Simulation summary

formula & space group & case & functional & theoretical band gap [eV] \\
\hline
NbSnS$_4$ & P2/m & lattice fixed to that of NbPtS$_4$ & rVV10 & 0.00 \\
Ta2Se3 & P21/m & +3% biaxial strain in the (001) plane & HISS & 0.00 \\
GdNiIn4Ge2 & R-3m & - & DFT (r2SCAN) & 0.00 \\
AgCuHgGeSe$_4$ & Ama2 & [100] axis strained uniaxially by +1.2% & DFT (PBEsol) & 0.00 \\
Ac$_2$SeTeH$_2$ & P-3m1 & - & DFT (r2SCAN) & 2.61 \\
Ba$_6$As$_3$P & Cm & - & r²SCAN0 & 1.42 \\
Sn$_2$Re$_2$Se$_5$Te$_3$ & P3m1 & under 2 GPa & DFT (r2SCAN) & 0.00 \\
Ba$_2$CaSb$_2$ & P-3m1 & - & HSE06+SOC & 0.65 \\
Mg$_2$MoInO$_6$ & R3 & biaxially strained by +2% in the (0001) plane, cell otherwise fixed & SCAN & 0.00 \\
VFe$_4$AlSi$_2$ & R3m & R3m ordering, 50% unlike pairs & vdW-DF2 & 0.25 \\
NaCaAs & F-43m & - & r²SCAN50 & 4.37 \\
MgNb$_3$Ir$_2$NiIn$_2$ & Amm2 & - & HSE12s & 0.00 \\